Simulation summary

am-HfO<sub>2</sub> with a surface OH concentration of 6.7 per nm², N atom (in C6H19AlN3; bonded to 2 C and Al) of reacted Al(NMe2)3 (turned into C6H19AlN3 (with H from the slab, on Hf and O)), θ = 0.84 nm⁻²
functional: r²SCAN on r²SCAN+rVV10 geometries
remark: one small patch, and a learned potential made the glass; other products may be lower
net Bader charge of the nitrogen atom in the ground state: -1.50 e
N Bader charge (core-hole state, incl. hole charge): -1.30 e
increase in the adsorbate's Bader electron population with the core hole (an overestimate of the charge transfer): 0.10

gas-phase dissociative electron attachment e⁻ + As(iPr)3 → As(iPr)2⁻ + iPr
functional: PBE0-D3(BJ)//ωB97X-D3(BJ)
remark: not checked against measurements
thermochemical threshold at 0 K: 1.47 eV